Simulation summary

* ordered CaMgGe0.5Si0.5 (P4mm): DFT-r2SCAN effective mass of electrons 0.40 m_e
* Co1 K1 S3 Zr1 (Cmcm): DFT-r2SCAN effective mass of electrons 1.10 m_e
* Co1 F12 Sb2 (P-1): r2SCAN+U+rVV10 effective mass of electrons 0.77 m_e
* Cl4 Cs2 Pd1 (P4/mmm): r2SCAN+rVV10 effective mass of electrons 1.60 m_e
* CsEuAsS3 (P21/c): r2SCAN+rVV10 effective mass of electrons 1.80 m_e
* C6H8N2S4 (P2_1/c): r2SCAN+rVV10 effective mass of electrons 1.90 m_e
* Bi1 Fe2 Nb2 Sb1 (Pm): DFT-r2SCAN effective mass of electrons 0.40 m_e
* Mg5 Mn1 O6 (C2/m): r2SCAN+U effective mass of electrons 0.37 m_e